Calculated properties

formula, case, theory, remark, result
Cu on the Mo site at the coincidence interface between the (110) face of tetragonal MoSi2 and two graphene layers, "substitutional solute, most open Mo site, 0.71 nm² of interface per solute atom, 4:13 commensurate surface cells, in-plane rotation 13.9°, graphene strained 2.1% and 1.8%", r2SCAN+rVV10, "not checked against measurements; an idealized interface, with no sites tried inside the graphene", "solute segregation energy, referenced to a substitutional site in bulk MoSi2 (negative values favour segregation) -2.91 eV"
Si substituting for Mo at the coincidence interface of tetragonal MoSi2(110) with β-Si3N4(0001), "one antisite atom per 0.53 nm², matched at 3:1 surface cells, rotated by 29.9°, Si3N4 strained by 3.1% and 2.8%", RPBE, "not checked against measurements; an idealized interface, with no sites tried inside the Si3N4; the two sides sheared, so it depends on the coverage", "segregation energy at the most stable site, relative to a substitutional site in bulk MoSi2 (negative = favorable segregation) -3.91 eV"
Ti substituting for Mo at the (211) twin boundary in C11b MoSi2, one solute atom per 0.85 nm², RPBE, not checked against measurements, "segregation energy at the most stable site, relative to a substitutional site in bulk MoSi2 (negative = favorable segregation) -0.50 eV"
S occupying Si sites at the coincidence-lattice interface of tetragonal MoSi2(110) against N-terminated TaN(0001) (WC structure), "area per solute 0.71 nm², supercell with 4:9 surface cells, rotation angle 0.1°, in-plane strains in TaN of 2.8% and 2.5%", DFT-r2SCAN, "not checked against measurements; an idealized interface, with no sites tried inside the TaN", "segregation energy at the most stable site, relative to a substitutional site in bulk MoSi2 (negative = favorable segregation) -1.37 eV"
Si-site Cl substitution at the coincidence interface joining tetragonal MoSi2(110) to TiN(001), "Si replaced by a solute atom 0.7 Å from the interface, coverage one solute per 1.06 nm², 6 and 12 surface cells matched, relative rotation 1.7°, TiN strained 2.7% and -3.8%", DFT-r2SCAN, "not checked against measurements; an idealized interface, with no sites tried inside the TiN; the solute relaxes over 1 Å off that site", "solute segregation energy, referenced to a substitutional site in bulk MoSi2 (negative values favour segregation) -2.64 eV"
Cl substituting for Si at the coincidence interface of tetragonal MoSi2(110) with Ru(0001), "replacing one Si atom 1.3 Å from the interface, one solute per 1.24 nm², 7:19 commensurate surface cells, twist angle 4.2°, in-plane strains of 1.6% and 1.3% in Ru", DFT-r2SCAN, "not checked against measurements; an idealized interface, with no sites tried inside the Ru", "solute segregation energy, referenced to a substitutional site in bulk MoSi2 (negative values favour segregation) -1.73 eV"
Mo-site Al substitution at the coincidence interface joining tetragonal MoSi2(110) to O-terminated α-quartz-type SiO2(0001), "most compressed Mo site, solute density 1/1.59 nm⁻², coincidence cell 9:7, twist 19°, ε(SiO2) = 4.4%, 4%", DFT-r2SCAN, "not checked against measurements; an idealized interface, with no sites tried inside the SiO2; the partner has distorted", "solute segregation energy, referenced to a substitutional site in bulk MoSi2 (negative values favour segregation) -1.20 eV"
Ti substituting for Mo at the coincidence interface of tetragonal MoSi2(110) with Si-terminated 3C-SiC(111), "solute on the most open Mo site, one per 0.71 nm², 4:9 cell match, 0.1° rotation, SiC strain -2% and -2.3%", DFT-r2SCAN, "not checked against measurements; an idealized interface, with no sites tried inside the SiC", "solute segregation energy, referenced to a substitutional site in bulk MoSi2 (negative values favour segregation) -0.91 eV"